Simulation summary

| Compound | Symmetry | Method | Computed band gap [eV] |
|---|---|---|---|
| PuKRbCl$_{6}$ | Cc | r2SCAN+U | 1.65 |